Calculated properties

| crystal | case | theory | remark | result |
|---|---|---|---|---|
| bare bixbyite In2O3(111) | F atom (bonded to C; one of 6 alike) of intact adsorbed hexafluoroacetylacetone (enol), coverage 0.56 per nm² | HSE06 ΔSCF on r2SCAN+rVV10 geometries | its lab check passed, but had no case like this | F 1s binding energy (referenced to the vacuum level of the adsorbate-free surface, calibrated to one measured line) 692.86 eV |
| clean In0.5Ga0.5As(110) slab | F atom (bonded to Ga and In of the surface) of reacted NF3 (split into F2N (on As) and F (on Ga and In)), 0.69 nm⁻² coverage | HSE06 ΔSCF on r2SCAN+rVV10 geometries | its lab check passed, but had no case like this; the alloy is an ordered stand-in; other products may be lower | F 1s binding energy (referenced to the vacuum level of the adsorbate-free surface, calibrated to one measured line) 689.14 eV |
| bare W(110) | F atom (in F3W; bonded to W, and to W of the surface; one of 2 alike) of the adsorbed product of the step WF4* → WF3* + F* (earlier: WF6 dissociates at its bond to F, then the fragment gives F to the face), coverage 0.88 per nm² | r2SCAN ΔSCF on r2SCAN+rVV10 geometries | its lab check passed, but had no case like this; the product may have lower forms | F 1s core-level binding energy (CLBE, Fermi-level reference, aligned to one measured peak) 684.62 eV |
| fluorinated (-111) face of monoclinic-phase HfO2 carrying 18.3 fluorine atoms per square nanometer | surface F atom (bonded to Hf, and to Ti of the adsorbate; level with the adsorbate-free surface's top heavy atom; one of 2 alike) beside intact adsorbed TiCl4, 0.76 nm⁻² coverage | r2SCAN ΔSCF on r2SCAN+rVV10 geometries | its lab check passed, but had no case like this; the surface is metastable, as it has a lower form; partly dissociated, with a bond stretched by over 18%; a bond of the surface opens | F 1s binding energy (referenced to the vacuum level of the adsorbate-free surface, calibrated to one measured line) 692.01 eV |
| hydroxylated anatase TiO2(001), with 4.7 terminal OH per nm² | F atom (bonded to Si; one of 2 alike) of intact adsorbed SiF4, coverage 0.78 per nm² | HSE06 ΔSCF on r2SCAN+rVV10 geometries | its lab check passed, but had no case like this; the real surface's full reconstruction is left out | F 1s binding energy (referenced to the vacuum level of the adsorbate-free surface, calibrated to one measured line) 692.14 eV |
| SiO2 on (111) silicon | added F atom (bonded to 1 Si at 1.61 Å; 1.8 Å into the amorphous SiO2 from the interface) at a Si dangling bond (backed by two O and one Si) with added F (charge 0; 1.6 Å into the amorphous SiO2 from the interface) in a stack | PBEsol ΔSCF on HSE06 geometries | atoms' shifts narrowly missed their lab check; one small model of the interface | Si-VBM-referenced F 1s binding energy Eb with single-line calibration to experiment 686.27 eV |
| bare β-Si3N4 (0001) surface | F atom (in BF2; bonded to B) of reacted BF3 (split into BF2 (on N and Si) and F (on Si)), 0.67 nm⁻² coverage | HSE06 ΔSCF on r2SCAN+rVV10 geometries | its lab check passed, but had no case like this; the surface is metastable, as it has a lower form; other products may be lower | F 1s binding energy (referenced to the vacuum level of the adsorbate-free surface, calibrated to one measured line) 693.74 eV |
| SiO2 on the polar faces of 4H-SiC (model 4) | added F atom (bonded to 1 C at 1.39 Å; 0.4 Å into the amorphous SiO2 from the interface at the Si face (0001) of 4H-SiC) at a regular C-C bond with added 2 F (charge 0; 0.4 Å into the 4H-SiC from the interface at the Si face (0001) of 4H-SiC) in a stack | HSE06 ΔSCF | atoms' shifts narrowly missed their lab check; one small model of the interface; a bond of the stack has broken; the named bond stays whole, and another breaks | F 1s BE (vs. 4H-SiC VBM, calibrated to one measured line) 683.78 eV |
| pristine monoclinic ZrO2(-111) | F atom (bonded to Xe, and to Zr of the surface) of intact adsorbed XeF2, 0.75 nm⁻² coverage | PBEsol ΔSCF on r2SCAN+rVV10 geometries | its lab check passed, but had no case like this; at best metastable, as a reacted form is lower; less sure, as electrons probably drifted into a level that the hole pulls down | F 1s binding energy (referenced to the vacuum level of the adsorbate-free surface, calibrated to one measured line) 690.42 eV |
| bare Al(111) | F atom (in F4W; bonded to W, and to Al of the surface; one of 3 alike) of the adsorbed product of the step WF5* → WF4* + F* (earlier: WF6 dissociates at its bond to F), coverage 0.91 per nm² | r2SCAN ΔSCF on r2SCAN+rVV10 geometries | its lab check passed, but had no case like this; not fully relaxed in its magnetic state; may be in another magnetic state; the product may have lower forms | F 1s core-level binding energy (CLBE, Fermi-level reference, aligned to one measured peak) 685.43 eV |
| amorphous InGaZnO4 with 6.9 OH per nm² | F atom (in a molecule with no bond to the surface; bonded to Xe; accepting an H bond from O; one of 2 alike) of intact adsorbed XeF2, coverage 0.86 per nm² | HSE06 ΔSCF on r2SCAN+rVV10 geometries | its lab check passed, but had no case like this; one small patch, and a learned potential made the glass; the surface is metastable, as it has a lower form; at best metastable, as a reacted form is lower; less sure, as electrons probably drifted into a level that the hole pulls down; a charge-transfer final state, so the main line may lie higher | F 1s binding energy (referenced to the vacuum level of the adsorbate-free surface, calibrated to one measured line) 690.03 eV |
| clean Cu(111) | F atom (bonded to Sn, and to Cu of the surface; one of 3 alike) of intact adsorbed SnF4, 1.14 nm⁻² coverage | PBEsol ΔSCF on r2SCAN+rVV10 geometries | its lab check passed, but had no case like this; partly dissociated, with a bond stretched by over 18% | F 1s core-level binding energy (CLBE, Fermi-level reference, aligned to one measured peak) 683.63 eV |
| orthorhombic Hf0.5Zr0.5O2(100) on amorphous SiO2 | added F atom (bonded to 1 Zr at 2.05 Å and 1 Hf at 2.14 Å with an angle of 132°; 0.4 Å into the orthorhombic Hf0.5Zr0.5O2 from the interface) at an O vacancy with added 2 F (charge 0; at the interface) in a stack | HSE06 ΔSCF | atoms' shifts narrowly missed their lab check; one small model of the interface; the alloy is an ordered stand-in | core-level F 1s binding energy (from the valence band maximum of orthorhombic Hf0.5Zr0.5O2, calibrated to one measured line) 682.13 eV |
| dimerized (100) face of Si0.5Ge0.5, each dimer carrying OH on its silicon atom and H on its germanium atom, with the OH groups zigzagging from side to side along the row | F atom (bonded to Cl; accepting an H bond from O; one of 3 alike) of intact adsorbed ClF3, 0.82 nm⁻² coverage | r2SCAN ΔSCF on r2SCAN+rVV10 geometries | one random arrangement of the alloy; at best metastable, as a reacted form is lower; less sure, as electrons probably drifted into a level that the hole pulls down | F 1s binding energy (referenced to the vacuum level of the adsorbate-free surface, calibrated to one measured line) 688.24 eV |